{"compound": "monoclinic HfO2", "space_group": "P21/c", "system": "La on Hf's site next to Ta on Hf's site", "method": "hybrid DFT (HSE06)", "remark": "the host may rearrange around La_Hf–Ta_Hf(+2); the host may rearrange around La_Hf(+2)", "binding energy (positive if they attract) (Fermi level at the host's own trapped hole's level) [eV]": -0.03}
{"compound": "monoclinic ZrO2", "system": "vacancy-calcium pair (V_O–Ca_Zr)", "method": "hybrid DFT (HSE06)", "binding energy (positive if they attract) (Ca_Zr(-2) + v_O(+2) → Ca_Zr–v_O(0)) [eV]": 1.45, "binding energy (positive if they attract) (Ca_Zr(-2) + v_O(+1) → Ca_Zr–v_O(-1)) [eV]": 0.88, "binding energy (positive if they attract) (Ca_Zr(-2) + v_O(0) → Ca_Zr–v_O(-2)) [eV]": 0.06}
{"compound": "β-Ga2O3", "space_group": "C2/m, monoclinic", "system": "fluorine-carbon pair (F_O–C_O)", "method": "hybrid DFT (HSE06)", "remark": "C_O–F_O(+6) may not be converged; C_O(+5) may not be converged", "binding energy (positive if they attract) (Fermi level at the host's own trapped hole's level) [eV]": -1.24}